{"compound": "all-amorphous HfO2-on-SiO2 stack", "system": "Hf atom (bonded to 7 O at 2.04 to 2.33 Å; 3.3 Å from the defect's centre; 0.2 Å into the amorphous HfO2 from the interface) at interstitial O (charge 0; 2.2 Å into the amorphous SiO2 from the interface) in a stack", "method": "HSE06 ΔSCF", "remark": "atoms' shifts narrowly missed their lab check; one small model of the interface; the frozen core made Hf's shifts 21% too large in test molecules", "core-level Hf 4f binding-energy shift (relative to the same atom without the defect) [eV]": 0.15}
{"compound": "HfZrO4", "space_group": "Pc", "system": "F on O's site next to Ta on Hf's site, polar orthorhombic phase, Hf and Zr in alternate (001) planes, charge -2, on the O site with 2 Hf at 2.13 to 2.25 Å and 2 Zr at 2.13 to 2.26 Å, atom: Hf with 6 O at 2.05 to 2.21 Å and 1 F at 2.18 Å, 2.2 Å from the defect", "method": "HSE06 ΔSCF on r²SCAN geometries", "remark": "such values missed their lab check, which had only other elements; the frozen core may make Hf's shifts 10 to 20% too large", "core-level Hf 4f binding-energy shift (relative to the perfect crystal) [eV]": -0.21}